Task: estimate the PBEsol result for TiNbRu2Al4 (space group P-4m2).
Answer: density of states within about 0.4 eV of the Fermi energy 0.408 states/eV per atom

Q: What does PBE give for LaCuSn (space group P63/mmc) (remark: doubtful: the average over energy may be far from the value at the Fermi level itself, and can even change the other way)?
A: The density of states within about 0.4 eV of the Fermi energy is 0.495 states/eV per atom.

Q: What does PBE+D3(BJ) give for Zr2S2SeTe (space group P3m1) (remark: doubtful)?
A: The density of states within about 0.4 eV of the Fermi energy is 0.197 states/eV per atom.

Task: estimate the LAK result for AuAgInSn (space group No. 25) (superlattice, 1/1 stacking).
Answer: density of states within about 0.4 eV of the Fermi energy 0.308 states/eV per atom